crystal	system	method	remark	isotropic part of the ²⁹Si hyperfine tensor [MHz]	axial component b of the ²⁹Si hyperfine tensor (A∥ = a + 2b) [MHz]
Si	substitutional Bi atom complexed with a substitutional Se atom, charge 0, spin 1/2, about C3v symmetry, nucleus: Si with 4 Si at 2.36 to 2.37 Å, 5.81 Å from the atom with the most spin, mean of 6 alike	HSE06	probably depends on the cell's size; the isotropic part lacks core polarization	-20.3	-0.46
4H-SiC	As-for-Si substitution complexed with a Cl-for-C substitution, 4H polytype, charge -1, spin 1/2, on the hexagonal site of C and the hexagonal site of Si, about C1 symmetry, nucleus: Si with 4 C at 1.88 to 1.89 Å, 2.66 Å from the atom with the most spin	HSE06	the isotropic part lacks core polarization	-16.3	-1.81